LiBO (Imma) was studied in PBE, where its net moment equals 0.00 μB per atom.

Within r2SCAN, Ta$_3$Mn$_5$Sn$_2$ (R-3m) is found to have a net moment of 1.12 μB per atom.

UZr$_2$O$_6$ (Pmmn) was studied in r²SCAN+rVV10, where its net moment equals 0.00 μB per atom.

Within r²SCAN+U, Mg4MnO5 (R-3m) is found to have a net moment of 0.00 μB per atom.

VNi3Al2 (P-3m1) was studied in r2SCAN, where its net moment equals 0.00 μB per atom.

Th$_3$SiN (Cmcm) was studied in r2SCAN, where its net moment equals 0.00 μB per atom.

Li$_2$C (C2/m) was studied in r2SCAN, where its net moment equals 0.00 μB per atom.

Within r2SCAN, iron(III) vanadate (Pnc2) is found to have a net moment of 0.00 μB per atom.